Q: What does r2SCAN give for D022 ZrAl3?
A: The volume is 17.5 Å³/atom.

Task: estimate the r2SCAN+rVV10 result for Cr3N2 (R-3c).
Answer: volume 9.6 Å³/atom

Q: What does r2SCAN give for Pt4InSn (Cm)?
A: The volume is 17.1 Å³/atom.

Task: estimate the r2SCAN result for Er2Ta3Ir15 (P4/mmm).
Answer: volume 15.3 Å³/atom

Q: What does r2SCAN give for ScTi3V4Mo4B8C4 (Cmmm)?
A: The volume is 10.1 Å³/atom.

Q: What does r2SCAN give for Mg2Zn2InNS4 (P3m1)?
A: The volume is 18.0 Å³/atom.

Q: What does r2SCAN give for ZrReSi (P4122)?
A: The volume is 16.2 Å³/atom.

Task: estimate the r2SCAN result for HfRu2PtIn2 (P4/mmm).
Answer: volume 16.9 Å³/atom

Task: estimate the r2SCAN result for Rb2CaHf3O8 (R-3m).
Answer: volume 17.5 Å³/atom

Q: What does PBEsol give for Ta6BeGe2 (P-62m)?
A: The volume is 15.9 Å³/atom.

Q: What does r2SCAN give for Ta2Cr3Ge (R-3m)?
A: The volume is 13.9 Å³/atom.

Q: What does r2SCAN give for Ta3CoB5 (P-62c)?
A: The volume is 9.8 Å³/atom.

Q: What does r2SCAN give for HfRe3CoIr3 (P-6m2)?
A: The volume is 14.7 Å³/atom.

Q: What does r2SCAN give for ZnGa2SnP4 (P-42m)?
A: The volume is 21.4 Å³/atom.

Task: estimate the r2SCAN result for MnFe5RhPt (P4mm).
Answer: volume 13.0 Å³/atom

Task: estimate the r2SCAN result for Li2TaIr4Al (P4/mmm).
Answer: volume 13.5 Å³/atom

Q: What does r2SCAN give for ordered CaPbZr0.5Ti1.5O6 (P4)?
A: The volume is 12.3 Å³/atom.

Task: estimate the BEEF-vdW result for Sc6Al2O (Fm-3m).
Answer: volume 19.2 Å³/atom

Q: What does r2SCAN give for Pa2SnO2 (I4/mmm)?
A: The volume is 19.2 Å³/atom.

Q: What does r2SCAN give for YHf8Al3 (P4/mmm)?
A: The volume is 20.8 Å³/atom.

Q: What does r2SCAN give for MgS2 (Pa-3)?
A: The volume is 19.0 Å³/atom.

Q: What does r2SCAN give for RhVO4 (I41md)?
A: The volume is 10.1 Å³/atom.

Q: What does r2SCAN give for NaLiSrSiO4 (I-4)?
A: The volume is 11.9 Å³/atom.

Q: What does r2SCAN give for ZnInNS (Pna21)?
A: The volume is 17.5 Å³/atom.

Q: What does r2SCAN give for TiVO3 (R-3)?
A: The volume is 10.3 Å³/atom.

Q: What does PBEsol give for LaErIr2 (P4/mmm)?
A: The volume is 20.3 Å³/atom.

Q: What does r2SCAN give for PrCdGa (P-62m)?
A: The volume is 24.1 Å³/atom.

Q: What does r2SCAN give for TaMoC (Pnma)?
A: The volume is 13.0 Å³/atom.

Q: What does r2SCAN give for rock-salt PaN?
A: The volume is 15.1 Å³/atom.

Q: What does PBEsol give for Hf2OsZn (Fm-3m)?
A: The volume is 17.2 Å³/atom.

Q: What does r2SCAN give for Ti8Ga4N (P4/mmm)?
A: The volume is 15.1 Å³/atom.

Q: What does r2SCAN give for Ni9Ge2Si (P-3m1)?
A: The volume is 10.9 Å³/atom.